{"formula": "gas-phase dissociative ionization e⁻ + MoO2Cl(NMe2) → MoO2Cl + NMe2⁺ + 2 e⁻", "xc": "ωB97M-V//ωB97X-D3(BJ)", "remark": "not checked against measurements; a ground state's spin is unsure; the ion is taken intact, though it has a lower isomer", "thermochemical threshold at 0 K [eV]": 12.36}
{"formula": "the gas-phase dissociative ionization e⁻ + WH2F → WH2⁺ (rearranged) + F + 2 e⁻", "xc": "r2SCAN-D4//ωB97X-D3(BJ)", "remark": "not checked against measurements", "thermochemical threshold at 0 K [eV]": 14.28}
{"formula": "neutral loss of NiPr₂ on electron ionization of gaseous GaH₂(NiPr₂) (products: GaH₂⁺ + NiPr₂ + 2 e⁻)", "xc": "r2SCAN-D4//ωB97X-D3(BJ)", "remark": "not checked against measurements", "thermochemical threshold at 0 K [eV]": 10.31}
{"formula": "gas-phase dissociative ionization e⁻ + RuCp(CO)2 → RuCp(CO)⁺ + CO + 2 e⁻", "xc": "B2GP-PLYP-D3(BJ)//ωB97X-D3(BJ)", "remark": "not checked against measurements", "thermochemical threshold at 0 K [eV]": 8.88}
{"formula": "gas-phase EI fragmentation pathway SiF(NCO) + e⁻ → Si(NCO) + F⁺ + 2e⁻", "xc": "CCSD(T)//ωB97X-D3(BJ)", "remark": "not checked against measurements", "thermochemical threshold at 0 K [eV]": 23.68}
{"formula": "the gas-phase dissociative ionization e⁻ + InCl2(OSiH3) → InCl(OSiH3)⁺ + Cl + 2 e⁻", "xc": "B2GP-PLYP-D3(BJ)//ωB97X-D3(BJ)", "remark": "not checked against measurements", "thermochemical threshold at 0 K [eV]": 11.51}
{"formula": "gas-phase dissociative electron attachment e⁻ + Ru(allyl)Cl(CO) → RuCl(CO)⁻ + allyl", "xc": "ωB97M-V//ωB97X-D3(BJ)", "remark": "not checked against measurements", "thermochemical threshold at 0 K [eV]": 0.74}
{"formula": "the gas-phase dissociative electron attachment e⁻ + SnMe3(GeH3) → SnMe3 + GeH3⁻", "xc": "r2SCAN-D4//ωB97X-D3(BJ)", "remark": "not checked against measurements", "thermochemical threshold at 0 K [eV]": 1.06}
{"formula": "gas-phase EI fragmentation pathway HfCl₃(OSiH₃) + e⁻ → HfCl₂(OSiH₃) + Cl⁺ + 2e⁻", "xc": "PBE0-D3(BJ)//ωB97X-D3(BJ)", "remark": "not checked against measurements", "thermochemical threshold at 0 K [eV]": 18.21}
{"formula": "dissociative electron attachment to gas-phase SiHCl₂I yielding H⁻ and SiCl₂I", "xc": "ωB97M-V//ωB97X-D3(BJ)", "remark": "not checked against measurements", "thermochemical threshold at 0 K [eV]": 3.02}
{"formula": "the gas-phase dissociative electron attachment e⁻ + SeEtF → SeF⁻ + C2H5", "xc": "CCSD(T)//ωB97X-D3(BJ)", "remark": "not checked against measurements", "thermochemical threshold at 0 K [eV]": 0.46}
{"formula": "O-atom loss on electron ionization of gaseous MoO₂F₂ (products: MoOF₂⁺ + O + 2 e⁻)", "xc": "B2GP-PLYP-D3(BJ)//ωB97X-D3(BJ)", "remark": "not checked against measurements", "thermochemical threshold at 0 K [eV]": 16.03}
{"formula": "gas-phase dissociative electron attachment e⁻ + MoO(OMe)2 → MoO(OMe) + OCH3⁻", "xc": "B2GP-PLYP-D3(BJ)//ωB97X-D3(BJ)", "remark": "not checked against measurements; a ground state's spin is unsure", "thermochemical threshold at 0 K [eV]": 2.53}
{"formula": "gas-phase dissociative electron attachment e⁻ + GaH2(OEt) → GaH2⁻ + OEt", "xc": "r2SCAN-D4//ωB97X-D3(BJ)", "remark": "not checked against measurements; a structure keeps a stray imaginary mode", "thermochemical threshold at 0 K [eV]": 2.68}
{"formula": "gas-phase EI fragmentation pathway SnH₂(C₂H₄) + e⁻ → SnH(C₂H₄) + H⁺ + 2e⁻", "xc": "B2GP-PLYP-D3(BJ)//ωB97X-D3(BJ)", "remark": "not checked against measurements", "thermochemical threshold at 0 K [eV]": 16.09}
{"formula": "dissociative electron attachment to gas-phase CoHCl yielding Cl⁻ and CoH", "xc": "CCSD(T)//ωB97X-D3(BJ)", "remark": "not checked against measurements; spin-contaminated", "thermochemical threshold at 0 K [eV]": 0.58}
{"formula": "gas-phase EI fragmentation pathway PtOF₂ + e⁻ → PtOF + F⁺ + 2e⁻", "xc": "PBE0-D3(BJ)//ωB97X-D3(BJ)", "remark": "not checked against measurements; a ground state's spin is unsure", "thermochemical threshold at 0 K [eV]": 20.03}
{"formula": "gas-phase dissociative electron attachment e⁻ + AsH2(NHtBu) → AsH2 + NHtBu⁻", "xc": "CCSD(T)//ωB97X-D3(BJ)", "remark": "not checked against measurements", "thermochemical threshold at 0 K [eV]": 1.71}
{"formula": "gas-phase ion-pair formation e⁻ + InH3(py) → InH2(py)⁺ + H⁻ + e⁻", "case": "py: pyridine", "xc": "B2GP-PLYP-D3(BJ)//ωB97X-D3(BJ)", "remark": "not checked against measurements", "thermochemical threshold at 0 K [eV]": 7.68}
{"formula": "dissociative electron attachment to gas-phase CF₃COF yielding F⁻ and CF₃CO", "case": "parent molecule: trifluoroacetyl fluoride", "xc": "r2SCAN-D4//ωB97X-D3(BJ)", "remark": "not checked against measurements", "thermochemical threshold at 0 K [eV]": 1.77}
{"formula": "gas-phase dissociative electron attachment e⁻ + MeCH=NH → CH2CHNH + H⁻", "case": "parent molecule: ethanimine", "xc": "CCSD(T)//ωB97X-D3(BJ)", "remark": "not checked against measurements", "thermochemical threshold at 0 K [eV]": 3.19}
{"formula": "the gas-phase dissociative electron attachment e⁻ + AlHMe2 → AlMe2 + H⁻", "xc": "CCSD(T)//ωB97X-D3(BJ)", "remark": "not checked against measurements", "thermochemical threshold at 0 K [eV]": 2.92}
{"formula": "the gas-phase dissociative electron attachment e⁻ + InFI → InF⁻ + I", "xc": "PBE0-D3(BJ)//ωB97X-D3(BJ)", "remark": "not checked against measurements", "thermochemical threshold at 0 K [eV]": 0.57}
{"formula": "gas-phase ion-pair dissociation e⁻ + SnCl₂(OH₂) → SnCl(OH₂)⁺ + Cl⁻ + e⁻", "xc": "r2SCAN-D4//ωB97X-D3(BJ)", "remark": "not checked against measurements", "thermochemical threshold at 0 K [eV]": 7.00}